DFT results

We ran SevenNet-l3i5 (machine-learned potential) on Co$_2$InSn$_2$Pb (Cmmm) and found that its bulk modulus is 87 GPa.
We ran SevenNet-l3i5 (machine-learned potential) on Pb$_4$Hf$_3$TiO$_{12}$ (Pm) and found that its E$_f$ is -2.51 eV per atom.